First-principles data

Crystal  Space group  Theory  Wavenumber ν̃ of the most intense IR line [cm^-1]  Integrated IR intensity (strongest peak) [km/mol]  Total intensity of the IR-active modes [km/mol]  Maximum polar LO phonon wavenumber [cm^-1]
GaAlSb2  R3m  r2SCAN+rVV10 and r2SCAN  320  275  621  332
post-aragonite SrCO3  -  r2SCAN  1409  1448  3381  1557
monoclinic Gd3SbO3  C2/m, no. 12  r2SCAN and PBEsol  336  1946  7442  542
monoclinic Sr5Ge2N6  C2/c, no. 15  r2SCAN  565  1605  11945  757
monoclinic Ca2HfRuO6  P21/c, no. 14  PBEsol+U  552  1944  12466  728
trigonal LaFeIrO6  P312, no. 149  r2SCAN+U and HSE06  439  4671  13457  724
alpha-SnSe  Pnma  r2SCAN+rVV10 and r2SCAN  117  307  794  190
orthorhombic Gd7LuO12  I212121, no. 24  r2SCAN and HSE06  263  2380  16361  600
NaGe2VO6  C2/c  r2SCAN+U and HSE06  729  1244  6911  937
monoclinic TlCu3S2  C2/m, no. 12  r2SCAN  169  388  1245  316
monoclinic Ba3In2P4  C2/c, no. 15  r2SCAN+rVV10 and r2SCAN  226  1208  4788  331
Sr2CoGe2O7  P-421m  r2SCAN+U and HSE06  703  1486  5990  863
orthorhombic C5H9N2O8Tb  C2221, no. 20  r2SCAN+rVV10 and r2SCAN  1624  1638  14532  3483
monoclinic CaAgGe2O6  C2/c, no. 15  r2SCAN and HSE06  738  1597  6499  875
tetragonal Ag2BeGeO4  I-4, no. 82  r2SCAN  763  1617  5118  849
tetragonal YFe(AsO4)2  I-4m2, no. 119  r2SCAN+U and HSE06  748  2923  9834  970
rhombohedral K2TiSi3O9  R3, no. 146  r2SCAN  909  2708  14134  1119
monoclinic Bi12MnO20  C2, no. 5  r2SCAN+U and PBEsol+U  314  1987  34769  706
trigonal BaTa2O6  P-31m, no. 162  r2SCAN  422  4362  9165  702
Na2CaP2O7  P-1  r2SCAN  1109  1384  6628  1206
monoclinic BaBi2Mo4O16  C2/c, no. 15  r2SCAN  670  3898  22180  975
orthorhombic Ca2MgSbAs  Cmc21, no. 36  r2SCAN+rVV10 and r2SCAN  185  381  1659  303
trigonal CdZn4Se5  P3m1, no. 156  r2SCAN  196  696  1680  246
CaCoTeO6  C2  r2SCAN+U and HSE06  508  1235  5759  744